First-principles data

At the GW (G0W0@r²SCAN) level, Na2H4InO4Br in P4/nmm (on the lattice of Na2H4InO4Cl) shows a calculated band gap of 6.12 eV. At the WC level, ScAlO3 (scandium aluminate) in R-3c shows a lowest optical phonon at the zone centre (negative if imaginary) of -206.6 cm⁻¹.